Simulation summary

Compound & Case & Functional & Remark & Result \\
\hline
amorphous phase of In-Ga-Zn-O with 3:2:1 cation stoichiometry & O atom (bonded to 1 In, 1 Ga and 1 Zn; 2.54 Å from the defect) at interstitial H (charge -1; as H on metal; nearest metals Zn at 1.8 Å, In at 1.8 Å, In at 2.7 Å, Zn at 3.3 Å and Zn at 3.3 Å) & DFT (r2SCAN) & such values missed their lab check; a learned potential made the glass; usually not the lowest form at this charge & ¹⁷O quadrupolar coupling constant C_Q 5.30 MHz; η$_{Q}$ 0.09 \\
In-Zn-O in the amorphous phase (In:Zn at. ratio 1:1) & O atom (bonded to 2 In and 2 Zn; 3.81 Å from the defect) (the higher in coupling of 2 such) at interstitial H (charge -1; as a hydroxyl; nearest metals In at 2.6 Å, In at 2.7 Å, In at 3.2 Å, In at 3.2 Å and In at 3.4 Å) & LAK on r2SCAN geometries & such values missed their lab check; a learned potential made the glass; it may ionize in a larger cell; metals trap two of the electrons, and in HSE06 such forms are almost never as stable as charge +1 & ¹⁷O quadrupolar coupling constant C_Q 2.84 MHz \\
Ga-Zn-O in the amorphous phase (Ga:Zn at. ratio 5:1) & O atom (bonded to 3 Ga; 2.39 Å from the defect) at an O vacancy holding two H (charge 0; as two H on metals; the missing O was bonded to 2 Ga and 1 Zn; nearest metals Ga at 1.7 Å, Ga at 1.9 Å, Zn at 2.0 Å, Ga at 3.0 Å and Ga at 3.2 Å) & HSE06 on r2SCAN geometries & such values missed their lab check; a learned potential made the glass & ¹⁷O quadrupolar coupling constant C_Q 6.40 MHz \\
In-Ga-O in the amorphous phase (In:Ga at. ratio 1:5) & O atom (bonded to 1 In and 3 Ga; 2.67 Å from the defect) at an O vacancy with one H 3.2 Å away (charge -1; as H on metal; the missing O was bonded to 3 Ga; the metals nearest to the vacant site are Ga at 1.6 Å, In at 1.8 Å, Ga at 2.1 Å, Ga at 3.1 Å and Ga at 3.4 Å) & DFT (r2SCAN) & such values missed their lab check; a learned potential made the glass; metals trap two of the electrons, and in HSE06 such forms are almost never as stable as charge +1 & ¹⁷O quadrupolar coupling constant C_Q 2.22 MHz; η$_{Q}$ 0.64 \\
Ga-Zn-O in the amorphous phase (Ga:Zn at. ratio 1:1) & O atom (bonded to 1 Ga and 2 Zn; 3.54 Å from the defect) at an O vacancy holding one H (charge -1; as H on metal; the missing O was bonded to 2 Ga and 1 Zn; nearest metals Ga at 1.7 Å, Ga at 2.0 Å, Zn at 2.2 Å, Ga at 3.6 Å and Ga at 3.6 Å) & DFT (r2SCAN) & such values missed their lab check; a learned potential made the glass; metals trap two of the electrons & ¹⁷O quadrupolar coupling constant C_Q 4.72 MHz; η$_{Q}$ 0.43 \\
In-Ga-O in the amorphous phase (In:Ga at. ratio 1:2) & O atom (bonded to 1 In and 2 Ga at 1.82 to 2.18 Å), quenched structure 4, no defects & r2SCAN with semicore states & such values missed their lab check; a learned potential made the glass & ¹⁷O quadrupolar coupling constant C_Q 5.31 MHz \\
amorphous phase of In-Ga-Zn-O with 10:1:1 cation stoichiometry & O atom (bonded to 3 In and 1 Zn; 3.29 Å from the defect) at an O vacancy holding one H (charge -1; as H on metal; the missing O was bonded to 4 In; nearest metals In at 2.0 Å, In at 2.5 Å, In at 2.5 Å, Ga at 2.7 Å and In at 3.2 Å) & HSE06 on r2SCAN geometries & such values missed their lab check; a learned potential made the glass; it may ionize in a larger cell; metals trap two of the electrons, and in HSE06 such forms are almost never as stable as charge +1; includes a lasting rearrangement of the glass; the sign means little, as η is near 1 & ¹⁷O quadrupolar coupling constant C_Q -2.27 MHz \\
amorphous phase of In-Ga-Zn-O with 1:2:1 cation stoichiometry & O atom (bonded to 2 Ga and 1 Zn; 3.87 Å from the defect) at an O vacancy with one H 3.5 Å away (charge -1; as H on metal; the missing O was bonded to 1 In and 2 Ga; the metals nearest to the vacant site are In at 1.5 Å, Ga at 1.7 Å, In at 2.6 Å, Ga at 2.9 Å and Ga at 3.2 Å) & LAK on r2SCAN geometries & such values missed their lab check; a learned potential made the glass; metals trap two of the electrons, and in HSE06 such forms are almost never as stable as charge +1 & ¹⁷O quadrupolar coupling constant C_Q 4.85 MHz \\